Simulation summary

compound; system; functional; shortest P-N bond distance [Å]; length of the longest phosphorus–nitrogen bond [Å]
gaseous tris(dimethylamino)phosphine (P(NMe2)3); P atom (bonded to 3 N), isolated molecule; r2SCAN+rVV10; 1.70; 1.74